transition-state theory on rev-vdW-DF2//r²SCAN+rVV10 gives the reaction O-H* + Ru(EtCp)2 → O-Ru(EtCp)* + EtCpH (Ru(EtCp)2 = bis(ethylcyclopentadienyl)ruthenium) at a full inhibitor layer of 3-hexyne (bound by hexyne + H* → C6H11*; 2.7 per nm²) on amorphous MoO3 with 4.1 OH per nm² (a model of molybdenum's native oxide) (1.46 nm² cell, gas at 10 Pa) (remark: not checked against measurements; a higher saddle may lie on the way; a lower path may exist; from a constrained structure, not a true saddle; one patch of a glass that a learned potential made; with estimated vibrations) a log10 of the site-normalised net rate (s⁻¹) at 150 °C, parallel reactions not considered of -26.1, a log10 of the site-normalised net rate (s⁻¹) at 250 °C, parallel reactions not considered of -21.3 and a log10 of the site-normalised net rate (s⁻¹) at 350 °C, parallel reactions not considered of -18.1.